Crystal; System; Theory; Remark; Result
amorphous WO3 with 4.1 OH per nm² (a model of tungsten's native oxide), carrying the product of O-H* + Ru(tmm)(CO)3 → O-Ru(CO)3(tmm·H)*; H2 adsorbed, 1.46 nm² cell; r2SCAN+rVV10; one patch of a glass that a learned potential made; "supercell dipole moment change due to adsorption, positive when the positive end points to the vacuum 0.01 e Å; ZPE correction to E_ads 0.06 eV"
hydroxylated hexagonal La2O3(0001) (10.0 OH/nm²); tricarbonyl(trimethylenemethane)ruthenium adsorbed, 1.20 nm² cell; r2SCAN+rVV10; "includes a rearrangement of the surface; the slab has a lower form; the surface has many forms, and lower ones may exist"; "supercell dipole moment change due to adsorption, positive when the positive end points to the vacuum -0.15 e Å; ZPE correction to E_ads 0.02 eV; harmonic ΔS of adsorption at 250 °C and 1 bar -176 J/(mol K)"
β-Si3N4(0001) with 6.0 OH and 6.0 NH per nm², carrying the product of O-H* + Mo(PhEt)2 → O-Mo(PhEt)(PhEt·H)*; H2 adsorbed, 1.50 nm² cell; r2SCAN+rVV10; "the reference surface relaxed to a lower form; the slab has a lower form"; "supercell dipole moment change due to adsorption, positive when the positive end points to the vacuum -0.02 e Å; ZPE correction to E_ads 0.06 eV; harmonic ΔS of adsorption at 250 °C and 1 bar -72 J/(mol K)"
Si0.5Ge0.5(100) with Si-OH and Ge-H on every dimer, zigzagging between the two sides of the row; Mo(CO)6 adsorbed, 1.22 nm² cell; r2SCAN+rVV10; one random arrangement of the alloy; "supercell dipole moment change due to adsorption, positive when the positive end points to the vacuum -0.06 e Å; ZPE correction to E_ads 0.02 eV; harmonic ΔS of adsorption at 250 °C and 1 bar -173 J/(mol K)"
native-oxide model for ruthenium consisting of a disordered RuO2 layer on Ru(0001) with 3.8 OH per square nanometre; tetrakis(dimethylamido)zirconium adsorbed, 1.57 nm² cell; r2SCAN+rVV10; "includes a change of the surface's moments; includes a rearrangement of the surface; one patch of a glass that a learned potential made"; "supercell dipole moment change due to adsorption, positive when the positive end points to the vacuum 1.19 e Å; adsorption-induced change in work function, ΔW -1.37 eV; ZPE correction to E_ads 0.18 eV; harmonic ΔS of adsorption at 250 °C and 1 bar -287 J/(mol K)"
methylated amorphous SiO2 (a model of SiOCH), with 2.8 Si-CH3 and 1.4 OH per nm²; Si(NCO)4 adsorbed, 1.45 nm² cell; r2SCAN+rVV10; "one patch of a glass that a learned potential made; the slab may have a lower form"; "supercell dipole moment change due to adsorption, positive when the positive end points to the vacuum -0.04 e Å; ZPE correction to E_ads 0.05 eV; harmonic ΔS of adsorption at 250 °C and 1 bar -220 J/(mol K)"
bare C54-TiSi2(001); bis(ethylbenzene)molybdenum adsorbed, 1.57 nm² cell; r2SCAN+rVV10; "the adsorbed molecule has a nearly broken bond; the slab has a lower form"; "supercell dipole moment change due to adsorption, positive when the positive end points to the vacuum 0.70 e Å; adsorption-induced change in work function, ΔW -0.83 eV; ZPE correction to E_ads -0.06 eV; harmonic ΔS of adsorption at 250 °C and 1 bar -228 J/(mol K)"
bare W-terminated (0001) WC; Mo(CO)6 adsorbed, 0.88 nm² cell; r2SCAN+rVV10; -; "supercell dipole moment change due to adsorption, positive when the positive end points to the vacuum 0.06 e Å; adsorption-induced change in work function, ΔW -0.12 eV; ZPE correction to E_ads -0.04 eV; harmonic ΔS of adsorption at 250 °C and 1 bar -251 J/(mol K)"
amorphous MoO3 with 4.1 OH/nm² (model of the native oxide on Mo); Mo(C6H6)2 adsorbed, 1.46 nm² cell; r2SCAN+rVV10; one patch of a glass that a learned potential made; "supercell dipole moment change due to adsorption, positive when the positive end points to the vacuum 1.68 e Å; ZPE correction to E_ads 0.14 eV; harmonic ΔS of adsorption at 250 °C and 1 bar -184 J/(mol K)"
a-HfO2 with a surface OH coverage of 6.7 per nm²; (cyclopentadienyl)indium adsorbed, 1.19 nm² cell; r2SCAN+rVV10; one patch of a glass that a learned potential made; "supercell dipole moment change due to adsorption, positive when the positive end points to the vacuum -0.12 e Å; ZPE correction to E_ads 0.01 eV; harmonic ΔS of adsorption at 250 °C and 1 bar -151 J/(mol K)"
bare TiN(100); "H2 adsorbed on a full inhibitor layer of 1,2,4-triazole (bound by triazole → C2H2N3* + ½ H2; 5.6 per nm²), 1.78 nm² cell"; r2SCAN+rVV10; -; "supercell dipole moment change due to adsorption, positive when the positive end points to the vacuum 0.01 e Å; adsorption-induced change in work function, ΔW -0.01 eV; ZPE correction to E_ads 0.06 eV; harmonic ΔS of adsorption at 250 °C and 1 bar -72 J/(mol K)"
Cu2O(100) with 5.6 bridging OH per nm² (a model of copper's native oxide), carrying the product of O-H* + RuCpEt(CO)2 → O-RuEt(CO)2* + CpH; H2 adsorbed, 1.43 nm² cell; r2SCAN+rVV10; the precursor's own reaction is doubtful; "supercell dipole moment change due to adsorption, positive when the positive end points to the vacuum 0.06 e Å; ZPE correction to E_ads 0.05 eV; harmonic ΔS of adsorption at 250 °C and 1 bar -71 J/(mol K)"
pristine Cu(110); tricarbonyl(trimethylenemethane)ruthenium adsorbed, 1.08 nm² cell; r2SCAN+rVV10; the adsorbed molecule has a nearly broken bond; "supercell dipole moment change due to adsorption, positive when the positive end points to the vacuum -0.07 e Å; adsorption-induced change in work function, ΔW 0.07 eV; ZPE correction to E_ads -0.08 eV; harmonic ΔS of adsorption at 250 °C and 1 bar -206 J/(mol K)"
OH-terminated wurtzite ZnO(0001) with a bridging hydroxyl density of 5.6 nm⁻²; MoF6 adsorbed, 1.08 nm² cell; r2SCAN+rVV10; "includes a rearrangement of the surface; the polar slab has an unscreened field"; "supercell dipole moment change due to adsorption, positive when the positive end points to the vacuum -1.56 e Å; ZPE correction to E_ads 0.09 eV; harmonic ΔS of adsorption at 250 °C and 1 bar -180 J/(mol K)"
wurtzite CoO(0001) with 5.7 bridging OH per nm² (a model of cobalt's native oxide), carrying the product of Mo(CO)6 → Mo(CO)5* + CO; H2 adsorbed, 1.40 nm² cell; r2SCAN+rVV10; -; "supercell dipole moment change due to adsorption, positive when the positive end points to the vacuum -0.01 e Å; ZPE correction to E_ads 0.06 eV; harmonic ΔS of adsorption at 250 °C and 1 bar -79 J/(mol K)"
hydroxylated ZrO2(-111) in the monoclinic phase, with 4.5 bridging OH/nm²; (benzene)(1,3-cyclohexadiene)ruthenium adsorbed, 1.33 nm² cell; r2SCAN+rVV10; -; "supercell dipole moment change due to adsorption, positive when the positive end points to the vacuum 0.39 e Å; ZPE correction to E_ads 0.04 eV; harmonic ΔS of adsorption at 250 °C and 1 bar -194 J/(mol K)"
pristine W(110); "H2O adsorbed on a full inhibitor layer of (diethylamino)trimethylsilane (bound by SiMe3(NEt2) → SiC7H18N* + ½ H2; 2.0 per nm²), 1.48 nm² cell"; r2SCAN+rVV10; -; "supercell dipole moment change due to adsorption, positive when the positive end points to the vacuum -0.10 e Å; adsorption-induced change in work function, ΔW 0.13 eV; ZPE correction to E_ads 0.07 eV; harmonic ΔS of adsorption at 250 °C and 1 bar -136 J/(mol K)"
pristine Rh(111); tricarbonyl(trimethylenemethane)ruthenium adsorbed, 0.99 nm² cell; r2SCAN+rVV10; r2SCAN+rVV10's magnetism here may be an artefact; "supercell dipole moment change due to adsorption, positive when the positive end points to the vacuum 0.28 e Å; adsorption-induced change in work function, ΔW -0.53 eV; ZPE correction to E_ads 0.02 eV; harmonic ΔS of adsorption at 250 °C and 1 bar -217 J/(mol K)"
clean a-Al2O3 surface; tricarbonyl(trimethylenemethane)ruthenium adsorbed, 1.11 nm² cell; r2SCAN+rVV10; "one patch of a glass that a learned potential made; the adsorbed molecule has a nearly broken bond"; "supercell dipole moment change due to adsorption, positive when the positive end points to the vacuum 0.53 e Å; ZPE correction to E_ads 0.01 eV; harmonic ΔS of adsorption at 250 °C and 1 bar -195 J/(mol K)"
bare Ru(0001); bis(1-dimethylamino-2-propoxo)nickel adsorbed, 1.57 nm² cell; r2SCAN+rVV10; the adsorbed molecule has a nearly broken bond; "supercell dipole moment change due to adsorption, positive when the positive end points to the vacuum 1.70 e Å; adsorption-induced change in work function, ΔW -1.98 eV; ZPE correction to E_ads -0.09 eV; harmonic ΔS of adsorption at 250 °C and 1 bar -201 J/(mol K)"